First-principles data

| Formula | Symmetry | System | Functional | Remark | Formation energy E_f [eV] |
|---|---|---|---|---|---|
| LaZn5Ga7 | #5 | neutral missing zinc atom (VZn) (next to 7 Ga and 3 Zn), pure-element reservoirs, 26-atom supercell | r2SCAN meta-GGA | doubtful | -0.24 |
| ordered Hf0.8Zr0.2S0.2Se1.8 | #156 | neutral missing hafnium atom (VHf) (site 1 of 4), pure-element reservoirs, 45-atom supercell | DFT-LDA | doubtful: it includes the strain energy of another functional's geometry | 7.39 |